Relaxed structures from a DFT study of perovskite BaZrO3 with 1 N for O and 1 F for O in 8 formula units; lowest arrangement found, stress-free

They can include metastable forms, forms that only their symmetry keeps from distorting, and reference structures, such as a clean host or a free molecule. Many lattices were held, and may come from another functional. Learned potentials proposed many of the starting structures, and made any amorphous part.

A crystal, started in the perovskite structure (8 Ba, 1 F, 1 N, 22 O and 8 Zr atoms), loosely relaxed in PBEsol with the lattice free:
40
Lattice="8.4289 0.0084 0.0034 0.0083 8.3515 -0.0034 0.0034 -0.0034 8.3361" pbc="T T T"
O 6.073 6.161 0.004
O 2.374 6.371 0.001
N 0.01 6.324 1.9
O 6.172 0.005 1.974
O 4.22 2.145 1.976
O 2.155 4.177 1.96
Zr 2.127 2.085 2.084
Zr 6.314 2.094 2.086
Zr 1.985 6.27 2.064
Zr 6.464 6.277 2.067
O 0.006 2.036 2.186
O 6.289 4.184 2.212
O 2.272 8.349 2.201
F 4.224 6.205 2.284
Ba 0.005 0.005 4.184
Ba 4.229 0.01 4.18
O 6.231 1.97 4.172
O 2.211 2.211 4.169
Ba 0.007 4.169 4.176
Ba 4.22 4.163 4.183
O 2.041 6.136 4.167
O 6.41 6.399 4.17
O 2.066 0 6.139
O 0.007 2.12 6.14
O 6.312 4.18 6.133
O 4.226 6.297 6.091
Zr 2.111 2.087 6.249
O 4.222 2.064 6.343
Zr 6.332 2.094 6.252
Zr 2.133 6.262 6.254
Zr 6.32 6.268 6.258
O 6.37 0.008 6.378
O 2.137 4.173 6.375
O 0.012 6.231 6.402
Ba 4.226 0.018 8.33
Ba 8.431 0.039 8.307
O 2 1.971 8.333
O 6.448 2.206 8.336
Ba 0.018 4.146 8.316
Ba 4.213 4.162 8.333

A crystal, started in the perovskite structure (Ba8Zr8NO22F), loosely relaxed in PBEsol with the lattice free:
{"group": "Amm2", "cell": {"a": 8.415, "b": 11.798, "c": 11.821}, "sites": [["Ba", "2a", 0, 0, 0.4988], ["Ba", "2a", 0, 0, 0.9933], ["Ba", "2b", 0.5, 0, 0.4948], ["Ba", "2b", 0.5, 0, 0.9907], ["Ba", "4d", 0, 0.2481, 0.7423], ["Ba", "4e", 0.5, 0.2492, 0.7433], ["F", "2b", 0.5, 0, 0.2221], ["N", "2a", 0, 0, 0.264], ["O", "2a", 0, 0, 0.7566], ["O", "2b", 0.5, 0, 0.7327], ["O", "4d", 0, 0.2475, 0.4788], ["O", "4e", 0.5, 0.2473, 0.0088], ["O", "8f", 0.236, 0.1247, 0.6184], ["O", "8f", 0.242, 0.1251, 0.1186], ["O", "8f", 0.2617, 0.125, 0.8684], ["O", "8f", 0.28, 0.125, 0.3681], ["Zr", "4c", 0.2342, 0, 0.2456], ["Zr", "4c", 0.2497, 0, 0.7437], ["Zr", "8f", 0.2516, 0.2497, 0.4932]]}

A crystal, started in the perovskite structure (Ba8Zr8NO22F), relaxed in PBEsol with the lattice free:
{"group": "Pmm2", "cell": {"a": 8.368, "b": 8.413, "c": 8.333}, "sites": [["Ba", "2e", 0.2498, 0, 0.4974], ["Ba", "2e", 0.2541, 0, 0.0027], ["Ba", "2f", 0.252, 0.5, 0.9993], ["Ba", "2f", 0.2521, 0.5, 0.4977], ["F", "1b", 0, 0.5, 0.7173], ["N", "1a", 0, 0, 0.7784], ["O", "1a", 0, 0, 0.2249], ["O", "1b", 0, 0.5, 0.2747], ["O", "1c", 0.5, 0, 0.269], ["O", "1c", 0.5, 0, 0.7305], ["O", "1d", 0.5, 0.5, 0.2322], ["O", "1d", 0.5, 0.5, 0.7688], ["O", "2g", 0, 0.2334, 0.4988], ["O", "2g", 0, 0.2868, 0.9987], ["O", "2h", 0.5, 0.23, 0.9994], ["O", "2h", 0.5, 0.2688, 0.4989], ["O", "4i", 0.2497, 0.2619, 0.7487], ["O", "4i", 0.2502, 0.2483, 0.2486], ["Zr", "2g", 0, 0.2342, 0.752], ["Zr", "2g", 0, 0.2516, 0.2484], ["Zr", "2h", 0.5, 0.2497, 0.2493], ["Zr", "2h", 0.5, 0.2516, 0.749]]}

A crystal, started in the perovskite structure (Ba8Zr8NO22F), relaxed in r2SCAN+rVV10 with the lattice free:
{"group": "Pmm2", "cell": {"a": 8.382, "b": 8.454, "c": 8.375}, "sites": [["Ba", "2e", 0.2514, 0, 0.497], ["Ba", "2e", 0.2536, 0, 0.0021], ["Ba", "2f", 0.2506, 0.5, 0.4985], ["Ba", "2f", 0.251, 0.5, 0.9994], ["F", "1b", 0, 0.5, 0.735], ["N", "1a", 0, 0, 0.7627], ["O", "1a", 0, 0, 0.2381], ["O", "1b", 0, 0.5, 0.2609], ["O", "1c", 0.5, 0, 0.2571], ["O", "1c", 0.5, 0, 0.7418], ["O", "1d", 0.5, 0.5, 0.2426], ["O", "1d", 0.5, 0.5, 0.7569], ["O", "2g", 0, 0.2493, 0.4991], ["O", "2g", 0, 0.2737, 0.9989], ["O", "2h", 0.5, 0.2409, 0.9994], ["O", "2h", 0.5, 0.2562, 0.4989], ["O", "4i", 0.2499, 0.2618, 0.7489], ["O", "4i", 0.2502, 0.2483, 0.2489], ["Zr", "2g", 0, 0.2341, 0.7505], ["Zr", "2g", 0, 0.2517, 0.2487], ["Zr", "2h", 0.5, 0.2499, 0.2493], ["Zr", "2h", 0.5, 0.2517, 0.7491]]}

A crystal, started in the perovskite structure (Ba8Zr8NO22F), relaxed in LDA with the lattice free:
{"group": "Pmm2", "cell": {"a": 8.312, "b": 8.341, "c": 8.265}, "sites": [["Ba", "2e", 0.2495, 0, 0.4973], ["Ba", "2e", 0.2544, 0, 0.003], ["Ba", "2f", 0.2518, 0.5, 0.498], ["Ba", "2f", 0.2523, 0.5, 0.9991], ["F", "1b", 0, 0.5, 0.7136], ["N", "1a", 0, 0, 0.7819], ["O", "1a", 0, 0, 0.2221], ["O", "1b", 0, 0.5, 0.2778], ["O", "1c", 0.5, 0, 0.2725], ["O", "1c", 0.5, 0, 0.7272], ["O", "1d", 0.5, 0.5, 0.2293], ["O", "1d", 0.5, 0.5, 0.7724], ["O", "2g", 0, 0.2307, 0.4988], ["O", "2g", 0, 0.2904, 0.9985], ["O", "2h", 0.5, 0.2266, 0.9993], ["O", "2h", 0.5, 0.2723, 0.4989], ["O", "4i", 0.2497, 0.2628, 0.7485], ["O", "4i", 0.2501, 0.2479, 0.2484], ["Zr", "2g", 0, 0.2349, 0.7522], ["Zr", "2g", 0, 0.2517, 0.2481], ["Zr", "2h", 0.5, 0.2497, 0.2495], ["Zr", "2h", 0.5, 0.2516, 0.749]]}
